| Compound | System | Method | Remark | Mean initial-state Zn 1s binding-energy shift (of the 31 bonded to 4 O, relative to the mean of all) [eV] | Mean initial-state Zn 1s binding-energy shift (of the 5 bonded to 5 O, relative to the mean of all) [eV] |
|---|---|---|---|---|---|
| amorphous multicomponent oxide with In, Ga and Zn cations in a mole ratio of 5:1:6 | 36 Zn atoms, melt-quench model no. 6, without defects | r²SCAN | not checked against measurements; a learned potential made the glass | 0.01 | -0.06 |